Calculated properties

[MACE-MPA-0 (machine-learned potential)] Nb2Co2GaP (space group I-42d, no. 122): c44 = 46.77 GPa, Poisson's ratio ν_H in the Hill approximation = 0.359, v_L (polycrystal) = 5.662 km s⁻¹, shear sound speed (polycrystalline) = 2.656 km s⁻¹, Debye temperature (elastic) = 359.4 K
[SevenNet-l3i5 (machine-learned potential)] YScCu2O4 (space group P-3m1): c44 = 12.54 GPa, Poisson's ratio ν_H in the Hill approximation = 0.376
[MACE-MPA-0 (machine-learned potential)] LuAu2O4 (space group I41/a, no. 88): c44 = 49.61 GPa, Poisson's ratio ν_H in the Hill approximation = 0.342, v_L (polycrystal) = 4.346 km s⁻¹, shear sound speed (polycrystalline) = 2.132 km s⁻¹, Debye temperature (elastic) = 306.8 K
[PET-OMat-S (machine-learned potential)] Mg2RhAl (space group P63/mmc): c44 = 46.10 GPa, Poisson's ratio ν_H in the Hill approximation = 0.302, v_L (polycrystal) = 5.655 km s⁻¹, shear sound speed (polycrystalline) = 3.014 km s⁻¹, Debye temperature (elastic) = 384.1 K
[PET-OMAD-S (machine-learned potential)] Ag2InBS4 (space group I-4): c44 = 22.51 GPa, Poisson's ratio ν_H in the Hill approximation = 0.376, v_L (polycrystal) = 4.569 km s⁻¹, shear sound speed (polycrystalline) = 2.039 km s⁻¹, Debye temperature (elastic) = 254.0 K
[PET-OMat-S (machine-learned potential)] ScRhInAl4 (space group P4/mmm, no. 123): c44 = 48.75 GPa, Poisson's ratio ν_H in the Hill approximation = 0.264, v_L (polycrystal) = 5.842 km s⁻¹, shear sound speed (polycrystalline) = 3.309 km s⁻¹, Debye temperature (elastic) = 417.3 K
[SevenNet-0 (machine-learned potential)] Ba2TiSnS6 (space group P4mm) (remark: doubtful: it relaxed to a cell whose proportions differ from the given one's by over 8%): c44 = 14.11 GPa, Poisson's ratio ν_H in the Hill approximation = 0.332, v_L (polycrystal) = 3.825 km s⁻¹, shear sound speed (polycrystalline) = 1.918 km s⁻¹, Debye temperature (elastic) = 213.8 K
[SevenNet-l3i5 (machine-learned potential)] ScInAlN3 (space group P3m1, no. 156): c44 = 51.36 GPa, Poisson's ratio ν_H in the Hill approximation = 0.336, v_L (polycrystal) = 6.915 km s⁻¹, shear sound speed (polycrystalline) = 3.435 km s⁻¹, Debye temperature (elastic) = 479.6 K
[PET-OMat-S (machine-learned potential)] CaIn2Te4 (space group I422, no. 97): c44 = 14.20 GPa, Poisson's ratio ν_H in the Hill approximation = 0.339
[PET-OMAD-S (machine-learned potential)] Al3N2As (space group I-4m2): c44 = 84.96 GPa, Poisson's ratio ν_H in the Hill approximation = 0.326, empirically estimated Vickers hardness = 8.077 GPa, v_L (polycrystal) = 7.478 km s⁻¹, shear sound speed (polycrystalline) = 3.798 km s⁻¹, Debye temperature (elastic) = 529.4 K
[SG4] In5Ga2Sb7 (space group R3m, no. 160): c44 = 18.75 GPa, Poisson's ratio ν_H in the Hill approximation = 0.301, empirically estimated Vickers hardness = 3.107 GPa, v_L (polycrystal) = 3.572 km s⁻¹, shear sound speed (polycrystalline) = 1.907 km s⁻¹, Debye temperature (elastic) = 198.1 K
[PET-OMat-S+D3(BJ) (machine-learned potential)] Ga4AlPN6 (space group R3, no. 146): c44 = 27.90 GPa, Poisson's ratio ν_H in the Hill approximation = 0.334
[PET-OMat-S (machine-learned potential)] YPt2Sb (space group P63/mmc, no. 194): c44 = 50.08 GPa, Poisson's ratio ν_H in the Hill approximation = 0.346, v_L (polycrystal) = 3.767 km s⁻¹, shear sound speed (polycrystalline) = 1.828 km s⁻¹, Debye temperature (elastic) = 223.0 K
[SevenNet-l3i5 (machine-learned potential)] Sr2RuZrO6 (space group P4/mmm, no. 123): c44 = 61.08 GPa, Poisson's ratio ν_H in the Hill approximation = 0.288, v_L (polycrystal) = 6.900 km s⁻¹, shear sound speed (polycrystalline) = 3.767 km s⁻¹, Debye temperature (elastic) = 522.6 K
[SevenNet-l3i5 (machine-learned potential)] MnPt2Co (space group I4/mmm, no. 139) (remark: not the ground state): c44 = 107.7 GPa, Poisson's ratio ν_H in the Hill approximation = 0.270, v_L (polycrystal) = 4.204 km s⁻¹, shear sound speed (polycrystalline) = 2.359 km s⁻¹, Debye temperature (elastic) = 324.8 K
[MACE-MPA-0 (machine-learned potential)] CdTlSbS (space group R3m, no. 160): c44 = 11.51 GPa, Poisson's ratio ν_H in the Hill approximation = 0.361, v_L (polycrystal) = 3.036 km s⁻¹, shear sound speed (polycrystalline) = 1.417 km s⁻¹, Debye temperature (elastic) = 148.8 K